Computed values

r²SCAN+rVV10 run on AbbA–CaaC–AbbA–BaaB-stacked 4L GaSe, anion positions in capital letters, lowest atomic plane first finished: interlayer spacing between layers 1 and 2 from the bottom (nearest atomic planes) = 3.309 Å, interlayer spacing between layers 2 and 3 from the bottom (nearest atomic planes) = 3.302 Å, interlayer spacing between layers 3 and 4 from the bottom (nearest atomic planes) = 3.330 Å
LDA run on MoS2 multilayer of 6 layers in the AbA BcB CaC BcB CaC BcB stacking order, anion positions in capital letters, lowest atomic plane first (remark: not checked against measurements) finished: interlayer spacing between layers 1 and 2 from the bottom (nearest atomic planes) = 2.889 Å, interlayer spacing between layers 2 and 3 from the bottom (nearest atomic planes) = 2.894 Å, interlayer spacing between layers 3 and 4 from the bottom (nearest atomic planes) = 2.898 Å, interlayer spacing between layers 4 and 5 from the bottom (nearest atomic planes) = 2.897 Å, interlayer spacing between layers 5 and 6 from the bottom (nearest atomic planes) = 2.889 Å